Simulation summary

Compound	Space group	Case	Method	Remark	Result
Fr2AgBiCl6	Fm-3m, cubic	Zn incorporated on the Bi sublattice, site fraction 1/4	r2SCAN meta-GGA	-	calculated widest gap in the density of states around EF 2.166 eV; calculated highest occupied to lowest unoccupied eigenvalue gap 0.000 eV
Ir3Rh	-	(111)-oriented film, around 9 angstroms thick, outermost rhodium swapped out for zirconium	HSE06 hybrid DFT	doubtful	DOS within ~0.2 eV of EF 0.639 states/eV per atom
LiTiNO	Pmmn, orthorhombic	neutral antisite Ti on the Li sublattice, 32-atom host supercell	GGA-PBEsol	-	mean radial displacement of the defect's first coordination shell (positive outward) -0.095 Å; largest host-atom relaxation distance 0.127 Å
IrPdPtAgO6	R3, rhombohedral	-	r2SCAN+D3(BJ)-ATM	-	DOS within ~0.4 eV of EF 0.577 states/eV per atom
Fe3Pt5Ni2	P2/m	-	GGA-PBEsol	-	formation energy per atom -0.19 eV atom⁻¹
CaInO2Cl	C2/m, monoclinic	(100)-oriented surface, 21.6 Å slab	GGA-PBEsol	-	ionisation energy 6.43 eV
Ti3Ta2NbGeSi2	Amm2, orthorhombic	-	LDA+SOC	-	DOS within ~0.4 eV of EF 0.780 states/eV per atom
Cu4In3AlO8	P-3m1, trigonal	neutral missing In atom (site 2 of 2), 48-atom host supercell	vdW-DF2	-	M_tot per cell 3 μ_B; largest atomic spin magnetic moment 0.295 μ_B
PbCd3Se2Te2	Cm, monoclinic	Cl incorporated on the Se sublattice (4-fold site), site fraction 1/8	r2SCAN meta-GGA	-	a 16.16 Å; length of lattice vector b 4.516 Å; unit-cell edge length c 7.742 Å; mean dopant-site bond length (CN = 4) 2.858 Å; relative change in mean atomic volume 0.524 %
ZnN2H4Te	P2_1, monoclinic	neutral missing H atom (site 1 of 4), 32-atom host supercell	r2SCAN meta-GGA	doubtful: the result may have an error that comes from the set-up or the analysis	largest atomic spin magnetic moment 0.233 μ_B
MgYAu2	Fm-3m, cubic	In incorporated on the Au sublattice, site fraction 1/16	OFR2	doubtful: it includes the strain energy of another functional's geometry	substitution energy 0.73 eV
Ti2NiAu	P4mm	(110) surface, 4.5 Å film	HSE06 hybrid DFT	-	calculated VBM–CBM gap 0.00 eV
WMoS4	Pc	sheet, 2 layers	HSE06+D3	-	EA 3.87 eV
Sr2Mg6Zn3	P-62m	(10-10) surface, 7.4 Å film	MACE-MPA-0 (machine-learned potential)	-	surface energy σ 0.54 J m-2
MnCu2Al Heusler alloy	-	(110)-oriented surface, 8.3 Å slab	HSE06 hybrid DFT	-	DOS within ~0.2 eV of EF 0.278 states/eV per atom; largest atomic spin magnetic moment 4.369 μ_B
Y4SiSe3	I4/mmm, tetragonal	-	MACE-MPA-0 (machine-learned potential)	-	V/N 24.3 Å3/atom